formula & space group & functional & computed smallest direct gap [eV] & computed band gap with SOC [eV] & computed minimum direct band gap with spin-orbit coupling [eV] \\
\hline
In$_{4}$Ba$_{5}$Te$_{4}$Se$_{7}$ & Imm2 & HSE & 1.83 & 1.70 & 1.70 \\